First-principles data

| Compound | Functional | Remark | Δ‡H (one step, 298 K, from separated reactants) [kJ/mol] |
|---|---|---|---|
| gas-phase reaction InEt3 + HF → InEt2F + C2H6 | r2SCAN-D4//PBE0-D3(BJ) | not checked against measurements; the reactants first form a complex; the barrier from the reactants' complex may be much higher | -25.1 |